DFT results

Formula	Case	Functional	Remark	EB(W 4f7/2) (EF = 0, calibrated to one experimental line) [eV]	W 4f7/2 chemical shift referenced to the substrate's own W 4f7/2 line [eV]
bare W(110)	surface W atom (bonded to 10 W, and to O of the adsorbate; 0.1 Å above the adsorbate-free surface's top heavy atom) beside intact adsorbed H2O, coverage 0.88 per nm²	RPBE ΔSCF on r2SCAN+rVV10 geometries	its lab check passed, but had no case like this	31.39	0.00